Computed values

We ran HSE06+D3 on Li2(NH2)Br (Cmm2) and found that its calculated band gap E_g is 5.41 eV.
We ran r2SCAN+rVV10, from the optical spectrum on the lithium thallium nitride Li3TlN (P3m1) and found that its intraband plasma energy ħω_p is 4.04 eV.
We ran r²SCAN on Ag2BrCl (P4/mmm) and found that its cell volume per atom is 22.8 Å3/atom.
When Rb2Na2BaP2 (P21/m) is calculated with r2SCAN+rVV10 with independent particles and HSE06's gap, the ε_∞ (IPA) is 6.76, the spread in the absorption edge across light polarizations is 0.09 eV and the α at λ = 589 nm is 25.45 per μm.
We ran r²SCAN on La3ThO4F5 (P-43m) and found that its mass density is 7.07 g/cc, its energy relative to competing phases is 109 meV per atom and its E_coh is 6.74 eV/atom.
When CaGaAlS4 (I-4) is calculated with r²SCAN, the mass density is 2.72 g/cc and the energy relative to competing phases is 47 meV per atom.
When K2NaSbSe4 (I-42m) is calculated with DD-r2SCANH with spin-orbit coupling, the offset of the lowest direct gap above the band gap computed with DD-r²SCANH is 0.00 eV.
We ran r²SCAN on the lead lutetium fluoride PbLu2F8 (C2/m) and found that its cell volume per atom is 12.9 Å3/atom.